Calculated properties

When Zr3C2 (P4/mbm) is calculated with MACE-MPA-0 (machine-learned potential), the incompressibility is 162 GPa.